At the r²SCAN level, GeSnO4 in C2 (at 2.5 GPa) shows a calculated minimum direct band gap of 2.070 eV. According to HSE06+D3, C₃H₅AuClN in P2₁/m has a calculated minimum direct band gap of 5.041 eV.